First-principles data

* rutile SnO2 (P42/mnm), Nb on Sn's site next to a vacancy of Sn, charge -2, spin 1/2, about C1 symmetry, nucleus: Sn with 6 O at 2.04 to 2.08 Å, 3.98 Å from the atom with the most spin: HSE06 hybrid DFT net spin on the atom (in its Voronoi cell) 0.000 electrons, net p spin on the atom (in its PAW sphere) -0.001 electrons